crystal & symmetry & case & theory & remark & result \\
\hline
Ti$_{4}$MgS$_{8}$ & R-3m & selenium substituting for sulfur (4-fold site), 12.5% Se & HSE06 & - & density of electronic states g(E) within roughly 0.4 eV on either side of the Fermi level 0.352 states/eV per atom \\
SnNi$_{2}$Y$_{2}$ & - & (100)-oriented slab, about 7 Å thick (on the ordered crystal's own axes), with Ir for the outermost Ni & r2SCAN & - & work function 3.06 eV \\
Ir$_{5}$W$_{4}$Ta & P4/mmm & (110) surface plane, 3.9 Å film & v2-sregTM & - & work function 4.64 eV \\
Al$_{2}$Mn & Cmcm & - & r2SCAN & not the ground state & length of lattice vector a 3.714 angstrom; unit cell dimension b 12.05 angstrom; unit-cell edge length c 3.736 angstrom \\
Ru3ZnSi2 & P4/mmm & (101) surface, 11.1 Å film & PET-MAD-S 1.6 (machine-learned potential) & - & specific surface energy 2.58 J m⁻² \\
NiYGeSi & Cmcm & (001) surface plane, 8.0 Å film & PBEsol & - & specific surface energy 1.41 J m⁻² \\
Al$_{2}$Pt$_{2}$LaMg & P-3m1 & cadmium substituting for magnesium, 1 in 6 & r2SCAN & - & length of lattice vector a 4.380 angstrom; unit-cell edge length c 7.154 angstrom; doped-site bond distance d$_{avg}$, averaged over the 12 nearest neighbours 2.879 angstrom; ΔV$_{atom}$/V$_{atom}$ 0.222 % \\
Pt$_{2}$Rh$_{3}$Ru$_{2}$ & C2/m & - & HSE12s & - & density of electronic states g(E) within roughly 0.4 eV on either side of the Fermi level 0.856 states/eV per atom \\
Cu$_{8}$Ir & I4/mmm & - & r2SCAN & - & volume 11.9 A^3/atom \\
Sc$_{2}$YN$_{3}$ & P-3m1 & - & LAK & - & density of electronic states g(E) within roughly 0.4 eV on either side of the Fermi level 0.009 states/eV per atom \\
V$_{4}$MgO$_{10}$ & P-1 & - & vdW-DF-cx & - & computed max. energy gap near E$_{F}$ 1.735 eV; computed energy gap between occupied and unoccupied states 0.000 eV \\
Al$_{2}$In$_{3}$P$_{4}$As & C2 & (100) surface plane, 18.2 Å film & WC & - & computed E$_{gap}$ 0.64 eV \\
Al$_{2}$CuNi$_{3}$ & P4/mmm & neutral nickel vacancy defect (next to 4 Al, 4 Cu and 6 Ni), 24-atom cell, from the pure elements & PBEsol & - & defect formation energy 1.16 eV \\
In$_{6}$AuSr$_{2}$ & P-3 & - & rMS-RPBEl & - & density of electronic states g(E) within roughly 0.4 eV on either side of the Fermi level 0.466 states/eV per atom \\
Sr2Zn6Sn3 & P31m & neutral Sr-on-Sn antisite, 33-atom cell, from the pure elements & r2SCAN & doubtful: it includes the strain energy of another functional's geometry & defect formation energy 1.35 eV \\
ZnMg$_{5}$Be$_{2}$S$_{8}$ & C2 & - & r2SCAN & - & enthalpy of formation -1.43 eV/atom \\